crystal & system & method & remark & CN_eff (cation layer 7 from the higher-E$_{vac}$ side) & CN_eff (cation layer 8 from the higher-E$_{vac}$ side) \\
\hline
a free-standing (011) film of 8 cation layers cut from monoclinic (P21/c) Hf0.5Zr0.5O2 & Hf and Zr in alternate planes, with 1 × (O replaced by 2 Cl) on each face per 38 Å² cell & r2SCAN+rVV10 & not checked against measurements & 6.5 & 5.8 \\